## InZr5Si3 [P6_3/mcm]
DFT (r2SCAN) results
volume: 19.2 Å³/atom